First-principles data

PET-OMat-S (machine-learned potential) gives CoGe2 [C2/m, monoclinic] an energy relative to the I4/mcm structure of 4.11 meV/atom.
AM05 predicts that SrNbO3 [R-3c, rhombohedral] (remark: doubtful: it includes the strain energy of another functional's geometry) has an energy relative to the I4/mcm structure of 0.010 meV/atom.